Calculated properties

bare (0001) β-Si3N4, F atom (in C2F2; bonded to C; F-C 1.34 Å) of reacted hexafluorobutadiene (split into C2F3 (on N and Si), C2F2 (on N and Si) and F (on Si)), coverage 0.67 per nm² by r²SCAN ΔSCF on r²SCAN+rVV10 geometries (remark: its lab check passed, but had no case like this; the surface is metastable, as it has a lower form; other products may be lower) → E_B(F 1s) (adsorbate-free surface E_vac = 0, calibrated to one experimental line) 692.42 eV
SiO2 on Si(001) (model 2), Si dangling bond (backed by three Si, a model of the Pb1 centre) near the interface, 1.1 Å into the Si from interface 2, total charge 0, reaction: Si• + H2O → Si-OH + H by RPBE (remark: one path at one site in one model; the released atom ends up bonded, not free; not checked against measurements) → energy of the initial state with respect to the neutral dangling bond plus free H2O 0.66 eV, transition-state energy relative to the isolated neutral dangling bond and gas-phase H2O 1.33 eV, FS energy referenced to the separated reactants, neutral dangling bond and gas-phase H2O 0.77 eV
monoclinic ZrO2 (P21/c, no. 14), nitrogen–nitrogen complex (N_O–N_O), charge -1, spin 1/2, on the O site with 4 Zr at a mean 2.21 Å and the O site with 4 Zr at a mean 2.21 Å, about Ci symmetry, nucleus: Zr with 6 O at 2.07 to 2.27 Å and 1 N at 2.27 Å, 2.27 Å from the atom with the most spin, mean of 2 alike by DD-PBE0 on HSE06 geometries (remark: this charge is never the stable one) → quadrupolar coupling constant of ⁹¹Zr -20.2 MHz, N↑ − N↓ in the atom's Voronoi cell 0.009 electrons
wurtzite AlN, titanium–carbon complex (Ti_Al–C_N), charge -1, spin 1/2, about Cs symmetry by DD-PBE0 on HSE06 geometries → total spin population on the Al atoms 0.07 electrons, total spin population on the C atoms -0.02 electrons, total spin population on the N atoms 0.10 electrons, total spin population on the Ti atoms 0.85 electrons
CaF2 (Fm-3m), interstitial Au, in the lowest form on its migration path by r2SCAN (remark: not checked against measurements) → relaxation volume at charge +1, Fermi level at the top of the valence band 21.0 Å3, trace of the relaxation volume tensor for q = +1, E_F at the CBM 31.7 Å3
fcc Ir Σ7(321)[-111] symmetric tilt GB with Cu solute, 1.21 solute atoms per nm² by PBEsol (remark: the same calculation in r2SCAN missed its lab check) → segregation energy at the most stable site, relative to the most stable site in bulk Ir (negative = bound) -0.15 eV
amorphous In-Ga-Zn oxide (In:Ga:Zn = 1:2:1), O atom (of those within 4 Å) whose 1s level changes most at an O vacancy (charge +2) by r²SCAN with a full core hole (remark: such values missed their lab check; a learned potential made the glass; some sites aren't minima in HSE06; some sites include a lasting rearrangement of the glass) → 3-site average of the K-shell photoabsorption threshold E_th of O in 3-fold Ga coordination (0.25 Mb crossing, 1 eV smearing, calibrated to the experimental ZnO peak position) 532.38 eV, site-averaged oxygen K-edge X-ray absorption onset for the 3 atoms bound to 2 indium and 1 gallium (taken at 0.25 Mb after 1 eV broadening and calibration to the experimental peak of ZnO) 531.56 eV, site-averaged oxygen K-edge X-ray absorption onset for the 3 atoms bound to 1 indium and 2 gallium (taken at 0.25 Mb after 1 eV broadening and calibration to the experimental peak of ZnO) 532.07 eV, photon energy at which the O K-edge absorption cross-section rises to 0.25 Mb (mean of the 4 sites where the absorber is bonded to 1 In, 2 Ga and 1 Zn, 1 eV broadening, calibrated on the experimental ZnO peak) 532.19 eV, centre of gravity of the oxygen K-edge absorption spectrum over 528–548 eV, with 1 eV broadening and calibration to the measured peak of ZnO, averaged across 34 sites 538.52 eV, spectral centre of mass of the O K-edge absorption (528 to 548 eV, 1 eV smearing, calibrated using the measured peak of ZnO, minimum among 34 sites) 538.15 eV
In2O3 with an amorphous structure, O atom (bonded to 4 In; 3.99 Å from the defect) (the lower in shift of 2 such) at interstitial H (charge -1; as a hydroxyl; nearest metals In at 2.4 Å, In at 2.5 Å, In at 2.7 Å, In at 2.9 Å and In at 2.9 Å) by r2SCAN (remark: not checked against measurements; a learned potential made the glass; it may ionize in a larger cell; metals trap two of the electrons, and in HSE06 such forms are almost never as stable as charge +1; includes a lasting rearrangement of the glass; without the cell's charged background, about 0.2 eV higher per unit of positive charge; with the core hole its sign may differ) → initial-state O 1s core-level binding energy shift relative to the O average in the defect-free film 0.24 eV, initial-state O 1s core-level shift (CLS) from the same atom's binding energy in the pristine structure -0.01 eV
Ru(acac)3(ads) → Ru(CH3C(O)CHC(CH2)O)(acac)2(ads) + H(ads) on CH3-precovered Ru(10-15) (4.1 CH3/nm²), 1.69 nm² cell, acac: acetylacetonate by RPBE//rev-vdW-DF2 (remark: any barrier to entering the layer is left out) → E_TS relative to the gas-phase reactant 3.08 eV
anatase TiO2 (I41/amd) containing 9.1×10²⁰ cm⁻³ substitutional W on Ti sites (3.12% site fraction), periodic array of neutral dopants, at the undoped r2SCAN lattice, no spin-orbit coupling by LAK on r²SCAN geometries (remark: the same calculation in HSE06 missed its lab check) → theoretical doped-minus-undoped band gap difference using the host-like band edges 0.058 eV
CH3CH2I* → CH2CH2I* + H* on Mo(110), 1.1 C6H5CH3 per nm² precoverage, 1.75 nm² cell by rev-vdW-DF2 (remark: not checked against measurements; an adsorbed state may be short-lived) → ΔE_r (each adsorbed species calculated separately) 0.14 eV
the reaction tmeda* → CH3N(CH2)CH2CH2N(CH3)CH3* + H* on Al-terminated NiAl(100), tmeda: tetramethylethylenediamine by rev-vdW-DF2 (remark: this method missed its lab check) → activation energy (E_a) relative to the adsorbed reactant state 1.21 eV, E_TS relative to the gas-phase reactant -0.53 eV